Computed values

At the rev-vdW-DF2 level, NbF5(a) + H(a) → NbF4(a) + HF(a) on NbSi2(10-12) (Si-terminated) (remark: the saddle is only one stage's, and another may be higher; the barrier may be too low, as DFT didn't follow the whole path; DFT didn't follow the whole path) shows a Nb-F distance in the transition state (breaking bond) of 2.92 Å, a F-H distance in the transition state (forming bond) of 0.96 Å, a magnitude of the transition state's imaginary frequency (rigid slab) of 52 cm-1, a net Bader charge on the adsorbate in the transition state of -1.25 e and a zero-point correction to the forward barrier of 0.03 eV.